Q: What does r²SCAN give for N on Si's site next to interstitial O in diamond cubic Si (Fd-3m) (net spin 1 μB at charge 0 and 0 μB at charge -1) (remark: from an extrapolated curve; such barriers missed their lab check, and real ones can be far lower)?
A: The classical hole capture barrier at charge -1 from the configuration coordinate diagram is 0.24 eV.

Q: What does HISS give for Sb_{N} in w-AlN (N↑ − N↓ equivalent to 2 μB at q = +2 and 1 μB at q = +1) (remark: the spin is unsure; from an extrapolated curve; such barriers missed their lab check, and real ones can be far lower)?
A: The classical hole capture barrier at charge +1 from the configuration coordinate diagram is 0.43 eV.

Q: What does r²SCAN give for La on Hf's site next to interstitial Cu in monoclinic HfO2 (P21/c) (net spin 1 μB at charge +1 and 0 μB at charge 0) (remark: one vibration describes it poorly; the host also self-traps holes; from an extrapolated curve; such barriers missed their lab check, and real ones can be far lower)?
A: The classical hole capture barrier at charge 0 from the configuration coordinate diagram is 0.03 eV.

Task: estimate the r²SCAN result for Ge on Si's site next to interstitial Na in α-quartz SiO2 (P3221) (net spin 1 μB at charge 0 and 0 μB at charge -1, in a metastable form at charge 0) (remark: it has rearranged away from the named sites; one charge is never the lowest (negative U); such barriers missed their lab check, and real ones can be far lower).
Answer: classical barrier for electron capture at charge state 0 (configuration-coordinate diagram) 0.81 eV, non-radiative electron-capture barrier by Marcus theory, starting from charge state 0 0.88 eV and nonradiative hole capture barrier in the Marcus approximation, charge state -1 before capture 0.65 eV

Q: What does HSE06 give for Zn_{Ti} in antiferrodistortive TiSrO3 (N↑ − N↓ equivalent to 1 μB at q = -1 and 0 μB at q = -2) (remark: one charge is never the lowest (negative U); depends on the cell's size; may include a distortion of the host itself; such barriers missed their lab check, and real ones can be far lower)?
A: The classical barrier for electron capture at charge state -1 (configuration-coordinate diagram) is 0.36 eV.

Task: estimate the HISS result for Sn_{Ti} in anatase (TiO2) (N↑ − N↓ equivalent to 1 μB at q = +1 and 0 μB at q = 0) (remark: such barriers missed their lab check, and real ones can be far lower).
Answer: classical barrier for electron capture at charge state +1 (configuration-coordinate diagram) 0.62 eV and non-radiative electron-capture barrier by Marcus theory, starting from charge state +1 0.59 eV

Q: What does HISS give for the Ge_{Si}-Hf_{Si} complex in β-Si3N4 (net magnetization 1 μB (q = -1), 0 μB (q = -2), metastable geometry for q = -1) (remark: it has rearranged away from the named sites; one charge is never the lowest (negative U); one vibration describes it poorly; such barriers missed their lab check, and real ones can be far lower)?
A: The classical barrier for electron capture at charge state -1 (configuration-coordinate diagram) is 2.03 eV, the non-radiative electron-capture barrier by Marcus theory, starting from charge state -1 is 0.35 eV and the nonradiative hole capture barrier in the Marcus approximation, charge state -2 before capture is 0.66 eV.

Task: estimate the HISS result for V_{Ge} in hexagonal GeO2 (net magnetization 0 μB (q = -2), 1 μB (q = -3), metastable geometry for q = -2) (remark: a lower electronic state was found; one charge is never the lowest (negative U); an unsure charge correction; the carrier changes its orbital on the way; one vibration describes it poorly; such barriers missed their lab check, and real ones can be far lower).
Answer: classical hole capture barrier at charge -3 from the configuration coordinate diagram 0.00 eV

Task: estimate the DD-r2SCAN result for Cr_{La} in hexagonal La2O3 (P-3m1) (N↑ − N↓ equivalent to 0 μB at q = +3 and 1 μB at q = +2) (remark: the host also self-traps holes; such barriers missed their lab check, and real ones can be far lower).
Answer: classical hole capture barrier at charge +2 from the configuration coordinate diagram 0.00 eV and nonradiative hole capture barrier in the Marcus approximation, charge state +2 before capture 0.00 eV

Q: What does HISS give for the Al_{Ga}-Li_{Ga} complex in wurtzite GaN (N↑ − N↓ equivalent to 3 μB at q = +1 and 2 μB at q = 0) (remark: the same atoms are lower as another defect; the spin is unsure; such barriers missed their lab check, and real ones can be far lower)?
A: The classical hole capture barrier at charge 0 from the configuration coordinate diagram is 0.04 eV and the nonradiative hole capture barrier in the Marcus approximation, charge state 0 before capture is 0.05 eV.

Q: What does HSE06 give for the N_{O}-V_{O} complex in β-Ga2O3 (C2/m) (O sites with 4 Ga ligands, mean bond length 2.01 Å, and 3 Ga ligands, mean bond length 1.87 Å, net spin moment 1 μB when the charge is +2 and 0 μB when it is +1, metastable geometry at charge +1) (remark: such barriers missed their lab check, and real ones can be far lower)?
A: The classical barrier for electron capture at charge state +2 (configuration-coordinate diagram) is 0.16 eV and the non-radiative electron-capture barrier by Marcus theory, starting from charge state +2 is 0.15 eV.

Task: estimate the HSE06 result for Ag_{Hf} in HfZrO4 (hafnium zirconium oxide) (Pc) (N↑ − N↓ equivalent to 1 μB at q = 0 and 0 μB at q = -1) (remark: from an extrapolated curve; such barriers missed their lab check, and real ones can be far lower).
Answer: classical barrier for electron capture at charge state 0 (configuration-coordinate diagram) 1.66 eV

Q: What does HSE06 give for Be on Zr's site in monoclinic ZrO2 (P21/c) (net spin 1 μB at charge -1 and 0 μB at charge -2) (remark: it has rearranged away from the named sites; one charge is never the lowest (negative U); such barriers missed their lab check, and real ones can be far lower)?
A: The classical barrier for electron capture at charge state -1 (configuration-coordinate diagram) is 1.04 eV.

Task: estimate the DD-r2SCAN result for N_{O} in zircon-type HfSiO4 (net magnetization 0 μB (q = +5), 1 μB (q = +4), metastable geometry for q = +4) (remark: it has rearranged away from the named sites; the same atoms are lower as another defect; a lower electronic state was found; an unsure charge correction; one vibration describes it poorly; such barriers missed their lab check, and real ones can be far lower).
Answer: classical hole capture barrier at charge +4 from the configuration coordinate diagram 0.90 eV

Q: What does DD-r2SCAN give for Cu_{Ga} in CuAu-type GaInAs2 (N↑ − N↓ equivalent to 1 μB at q = -1 and 0 μB at q = -2) (remark: from an extrapolated curve; such barriers missed their lab check, and real ones can be far lower)?
A: The classical hole capture barrier at charge -2 from the configuration coordinate diagram is 0.63 eV.

Q: What does HSE06 give for Mg_{Sn} in rutile SnO2 (P42/mnm) (N↑ − N↓ equivalent to 2 μB at q = 0 and 1 μB at q = -1) (remark: the carrier changes its orbital on the way; from an extrapolated curve; such barriers missed their lab check, and real ones can be far lower)?
A: The classical barrier for electron capture at charge state 0 (configuration-coordinate diagram) is 0.07 eV and the classical hole capture barrier at charge -1 from the configuration coordinate diagram is 0.00 eV.

Q: What does DD-r2SCAN give for the Ga_{Zn}-V_{In} complex in InGaZnO4 (indium gallium zinc oxide) (P2/m) (cation-ordered model, 6-fold O-coordinated In site, mean neighbour distance 2.19 Å, spin moment 1 μB at charge +1 and 2 μB at charge 0, higher-energy local minimum at charge +1) (remark: may be a broken-symmetry spin state; one charge is never the lowest (negative U); the same atoms are lower as another defect; the carrier's state changes on the way, so the curve is extrapolated; from an extrapolated curve; such barriers missed their lab check, and real ones can be far lower)?
A: The classical barrier for electron capture at charge state +1 (configuration-coordinate diagram) is 0.38 eV.

Q: What does HISS give for Pb_{Cd} in zinc-blende CdTe (F-43m) (N↑ − N↓ equivalent to 0 μB at q = +2 and 1 μB at q = +1) (remark: from an extrapolated curve; such barriers missed their lab check, and real ones can be far lower)?
A: The classical barrier for electron capture at charge state +2 (configuration-coordinate diagram) is 1.11 eV.

Task: estimate the HISS result for the Mg_{In}-V_{In} complex in c-In2O3 (In sites with 6 O ligands, mean bond length 2.18 Å, and 6 O ligands, mean bond length 2.19 Å, net spin moment 0 μB when the charge is -2 and 1 μB when it is -3, metastable geometry at charge -2) (remark: one charge is never the lowest (negative U); a lower electronic state was found; the pair isn't bound at some charges; one vibration describes it poorly; the host also self-traps holes; such barriers missed their lab check, and real ones can be far lower).
Answer: classical hole capture barrier at charge -3 from the configuration coordinate diagram 0.37 eV

Task: estimate the DD-r2SCAN result for the S_{O}-V_{O} complex in wurtzite ZnO (P63mc) (N↑ − N↓ equivalent to 1 μB at q = +1 and 0 μB at q = 0) (remark: one charge is never the lowest (negative U); such barriers missed their lab check, and real ones can be far lower).
Answer: classical barrier for electron capture at charge state +1 (configuration-coordinate diagram) 0.03 eV, non-radiative electron-capture barrier by Marcus theory, starting from charge state +1 0.02 eV, classical hole capture barrier at charge 0 from the configuration coordinate diagram 0.25 eV and nonradiative hole capture barrier in the Marcus approximation, charge state 0 before capture 0.16 eV

Task: estimate the HISS result for Re_{Ga} in zinc-blende GaP (F-43m) (N↑ − N↓ equivalent to 0 μB at q = 0 and 1 μB at q = -1) (remark: from an extrapolated curve; such barriers missed their lab check, and real ones can be far lower).
Answer: classical barrier for electron capture at charge state 0 (configuration-coordinate diagram) 0.18 eV

Q: What does HISS give for the Si_{Al}-H_{i} complex in corundum (Al2O3) (net magnetization 1 μB (q = -1), 0 μB (q = -2), metastable geometry for q = -2) (remark: such barriers missed their lab check, and real ones can be far lower)?
A: The classical barrier for electron capture at charge state -1 (configuration-coordinate diagram) is 0.03 eV and the non-radiative electron-capture barrier by Marcus theory, starting from charge state -1 is 0.03 eV.

Task: estimate the HSE06 result for the Te_{As}-V_{As} complex in zinc-blende GaAs (N↑ − N↓ equivalent to 1 μB at q = +1 and 0 μB at q = 0) (remark: one charge is never the lowest (negative U); one vibration describes it poorly; from an extrapolated curve; such barriers missed their lab check, and real ones can be far lower).
Answer: classical hole capture barrier at charge 0 from the configuration coordinate diagram 0.01 eV and nonradiative hole capture barrier in the Marcus approximation, charge state 0 before capture 0.01 eV

Task: estimate the r²SCAN result for the C_{Si}-V_{Si} complex in 4H-SiC (Si(h) and Si(k) sites, total magnetization 3 μ_B (q = -1) and 2 μ_B (q = -2)) (remark: the spin is unsure; from an extrapolated curve; such barriers missed their lab check, and real ones can be far lower).
Answer: classical barrier for electron capture at charge state -1 (configuration-coordinate diagram) 0.11 eV